Calculated properties

## cubic ordered Ga0.25Al0.75P (#215), substitutional nitrogen on the phosphorus site, an ordered alloy
r²SCAN results
Bader charge of the N atom (defect charge 0): -2.24 e

## clean AlAs(110), reaction N (adatom) + As (top layer) → N (top layer) + As (adatom) (incorporation of an adatom), 1.36 nm² cell
r²SCAN+rVV10 results
Bader charge of the N atom (as an adatom): -2.03 e

## rhombohedral GeTe, substitutional nitrogen on the tellurium site
r²SCAN+rVV10 results
Bader charge of the N atom (defect charge -3): -1.55 e